HCOOH(ad) → CHOH(ad) + O(ad) on Mo(110) with toluene precoverage 1.1 nm⁻², 1.75 nm² cell by optB88-vdW//rev-vdW-DF2 (remark: the same calculation in rev-vdW-DF2 missed its lab check on clean surfaces' barriers; any barrier to entering the layer is left out) -> apparent activation barrier, referenced to the gas-phase reactant -1.25 eV